Simulation summary

gas-phase reaction SiF3I → SiF2I + F by r²SCAN-D4//PBE0-D3(BJ) -> ΔH_diss(298 K) of the bond 636.2 kJ mol⁻¹
wurtzite GaN with Lu on 33.3% of the cation sites, (0001) film at -1% biaxial strain, one quasi-random Ga32Lu16N48 cell, single domain by DFT-LDA (remark: the same calculation in r2SCAN+rVV10 missed its lab check) -> effective piezoelectric coefficient d33,f of a clamped film along the film normal 5.98 pm/V
SnO2 (P42/mnm) doped on the Sn site at an atomic ratio W/(W+Sn) of 6.25% (1.7×10²¹ cm⁻³), periodic array of neutral dopants, at the undoped r2SCAN lattice, site symmetry mmm by DFT (r2SCAN) (remark: not checked against measurements) -> average W nearest-neighbor distance 2.004 Å, shortest bond length around W 1.975 Å, longest W nearest-neighbor bond length 2.019 Å, W off-centering distance 0.00 Å, spin magnetic moment per dopant atom 1.5 Bohr magnetons, average distance from the original host atom to its nearest neighbors before substitution 2.064 Å
Ir(CH2CHCH2)3* dissociation to Ir(CH2CHCH2)2(CH2CCH2)* + H* on Si-terminated IrSi(011) (cell axes ordered b < a < c) by rev-vdW-DF2 (remark: this method puts whole depositions too far uphill) -> reaction energy at infinite separation of the adsorbed species -1.23 eV